Calculated properties

a-InGaZnO4 (low density, 5.24 g/cc), O atom (neighbours Ga at 1.75 Å (which has 3 O), Ga at 1.90 Å (4 O), Zn at 1.96 Å (4 O); 2.95 Å from the defect) at an O vacancy (charge +2; the missing O was bonded to 2 In and 1 Ga; nearest metals In at 2.4 Å, Ga at 2.5 Å, In at 2.6 Å, Ga at 3.2 Å and In at 3.4 Å); r²SCAN ΔSCF (remark: not checked against measurements; a learned potential made the glass; without the cell's charged background, about 0.2 eV higher per unit of positive charge); oxygen 1s core-level binding energy minus its mean value in the film without defects 1.34 eV
In-Ga-Zn oxide (amorphous, 3:1:1 metal atomic ratio), O atom (neighbours Zn at 1.86 Å (which has 3 O), Zn at 1.93 Å (4 O), Zn at 1.94 Å (4 O); 3.38 Å from the defect) at an O vacancy holding one H (charge -1; as H on metal; the missing O was bonded to 2 In and 1 Zn; nearest metals Ga at 1.1 Å, Zn at 1.8 Å, Zn at 2.0 Å, In at 3.3 Å and Zn at 3.4 Å); HSE06 ΔSCF on r²SCAN geometries (remark: not checked against measurements; a learned potential made the glass; it may ionize in a larger cell; metals trap two of the electrons, and in HSE06 such forms are almost never as stable as charge +1; without the cell's charged background, about 0.2 eV higher per unit of positive charge); oxygen 1s core-level binding energy minus its mean value in the film without defects -0.62 eV
amorphous InGaZnO4 capped with amorphous Al2O3, O atom (bonded to 3 Al at 1.80 to 1.98 Å; 4.7 Å from the defect's centre; 1.2 Å into the amorphous Al2O3 from the interface) at an O vacancy (charge +2; 2.0 Å into the amorphous Al2O3 from the interface) in a stack; r²SCAN ΔSCF on HSE06 geometries (remark: atoms' shifts narrowly missed their lab check; one small model of the interface; includes a wider rearrangement of the stack; the band offset between the layers probably has the wrong sign; not converged with the cell's size); oxygen 1s binding energy minus its average over the interior of the amorphous InGaZnO4 lacking the defect 1.26 eV
In-Ga-Zn oxide (amorphous, 2:1:1 metal atomic ratio), O atom (neighbours Zn at 2.04 Å (which has 4 O), In at 2.18 Å (5 O), In at 2.20 Å (5 O), In at 2.25 Å (6 O)), defect-free, melt-quenched sample 3; r²SCAN ΔSCF (remark: not checked against measurements; a learned potential made the glass); oxygen 1s core-level binding energy minus its mean value in the film without defects 0.13 eV
α-cristobalite SiO2(101) with 4.9 single silanols per nm², O atom (in C4H9AlO; bonded to C and Al; accepting an H bond from O) of the adsorbed product of the step O-AlMe(OiPr)* + H → O-Al(OiPr)(CH2)* + H2 (earlier: AlMe2(OiPr) monomer binds at O-H and loses Me as CH4), coverage 0.61 per nm²; HSE06 ΔSCF on r²SCAN+rVV10 geometries (remark: not checked against measurements; the product may have lower forms); O 1s XPS chemical shift vs. the O atom bonded to C and Al in gas-phase dimethylaluminium isopropoxide (DMAI) 0.01 eV
amorphous HfO2 on amorphous Al2O3, O atom (bonded to 2 Hf at 1.93 to 1.94 Å with an angle of 154°; 5.7 Å from the defect's centre; 4.7 Å into the amorphous HfO2 from the interface) at an O vacancy (charge -1; spin moment 1 μB; 1.7 Å into the amorphous HfO2 from the interface) in a stack; PBEsol ΔSCF on HSE06 geometries (remark: atoms' shifts narrowly missed their lab check; one small model of the interface; the mean of any spin-split line; includes a wider rearrangement of the stack); oxygen 1s binding energy minus its average over the interior of the amorphous HfO2 lacking the defect -0.40 eV
a-GaZnO (Ga:Zn = 5:1), O atom (neighbours Ga at 1.86 Å (which has 5 O), Ga at 1.89 Å (5 O), Zn at 1.98 Å (5 O); 3.01 Å from the defect) at interstitial H (charge -1; as H on metal; nearest metals Ga at 1.6 Å, Ga at 2.4 Å, Ga at 2.9 Å, Ga at 3.0 Å and Zn at 3.1 Å); HSE06 ΔSCF on r²SCAN geometries (remark: not checked against measurements; a learned potential made the glass; usually not the lowest form at this charge; without the cell's charged background, about 0.2 eV higher per unit of positive charge); oxygen 1s core-level binding energy minus its mean value in the film without defects -0.65 eV
clean RuAl(110), O atom (bonded to C and Si, and to Ru of the surface) of intact adsorbed SiMe3(OMe), at a coverage of 1.00/nm²; r²SCAN ΔSCF on r²SCAN+rVV10 geometries (remark: not checked against measurements; at best metastable, as a reacted form is lower); core-level O 1s binding-energy shift (relative to O bonded to C and Si in gaseous SiMe3(OMe), after adding the adsorbate-free surface's work function) -0.17 eV; initial-state part of the O 1s shift (relative to O bonded to C and Si in gaseous SiMe3(OMe), after adding the adsorbate-free surface's work function) 2.25 eV; final-state (screening) part of the O 1s shift (relative to O bonded to C and Si in gaseous SiMe3(OMe), after adding the adsorbate-free surface's work function) -2.42 eV
In-Ga-Zn oxide (amorphous, 5:1:3 metal atomic ratio), O atom (neighbours Zn at 1.88 Å (which has 4 O), Ga at 1.90 Å (4 O), Zn at 1.96 Å (4 O), Zn at 2.04 Å (4 O)), defect-free, melt-quenched sample 2; HSE06 ΔSCF on r²SCAN geometries (remark: not checked against measurements; a learned potential made the glass); oxygen 1s core-level binding energy minus its mean value in the film without defects 0.81 eV
In-Ga-Zn oxide (amorphous, 2:2:1 metal atomic ratio), O atom (of a hydroxyl; neighbours Zn at 2.01 Å (which has 4 O), In at 2.14 Å (6 O), In at 2.54 Å (6 O); H at 0.981 Å; 0.98 Å from the defect) at interstitial H (charge -1; as a hydroxyl; nearest metals Zn at 2.5 Å, In at 2.7 Å, Zn at 2.7 Å, In at 3.0 Å and Ga at 3.1 Å); r²SCAN ΔSCF (remark: a learned potential made the glass; metals trap two of the electrons, and in HSE06 such forms are almost never as stable as charge +1; without the cell's charged background, about 0.2 eV higher per unit of positive charge); oxygen 1s core-level binding energy minus its mean value in the film without defects 1.39 eV
In-Ga-Zn oxide (amorphous, 2:3:1 metal atomic ratio), O atom (neighbours Ga at 1.90 Å (which has 4 O), Ga at 1.93 Å (5 O), Ga at 1.94 Å (5 O), Ga at 2.31 Å (4 O); 2.61 Å from the defect) at interstitial H (charge -1; as H on metal; nearest metals Ga at 1.6 Å, Zn at 1.7 Å, Ga at 2.5 Å, Ga at 3.0 Å and In at 3.0 Å); LAK ΔSCF on r²SCAN geometries (remark: not checked against measurements; a learned potential made the glass; usually not the lowest form at this charge; includes a lasting rearrangement of the glass; without the cell's charged background, about 0.2 eV higher per unit of positive charge); oxygen 1s core-level binding energy minus its mean value in the film without defects 0.19 eV
ZrO2 on SiO2/Si(001), O atom (bonded to 2 Si at 1.61 to 1.62 Å with an angle of 146°; 2.5 Å into the amorphous SiO2 from the Si/SiO2 interface at the channel's upper face) in a stack; HSE06 ΔSCF (remark: atoms' shifts narrowly missed their lab check; one small model of the interface); ΔBE(O 1s) vs. the interior mean of the a-SiO2 on the channel's top surface 0.00 eV